amorphous indium-zinc oxide (1:1 In:Zn), In atom (neighbours O at 2.04, 2.06 and 2.10 Å; H at 1.75 Å; nearest metal Zn at 2.97 Å; 1.75 Å from the defect) at interstitial H (charge -1; as H on metal; nearest metals In at 1.7 Å, In at 1.9 Å, In at 2.7 Å, In at 2.8 Å and In at 3.4 Å); HSE06 on r²SCAN geometries (remark: such values missed their lab check, which had only other elements; a learned potential made the glass; usually not the lowest form at this charge); QCC C_Q for In-115 154 MHz; asymmetry η_Q of the quadrupole coupling tensor 0.36